First-principles data

1. BaMn2OSe2 in P4/mmm: DFT-r2SCAN density 5.59 g/cm³, cohesive energy 4.44 eV/atom
2. LaMnNi2 in P-4m2: DFT-r2SCAN formation energy -0.3 eV per atom
3. NiPd3Cu2 in P4/mmm: DFT-r2SCAN (remark: the magnetic order is undecided) largest atomic moment 1.11 μB
4. Ba2 Ir2 La2 Mg1 O12 in R3̄: DFT-r2SCAN bulk modulus 110 GPa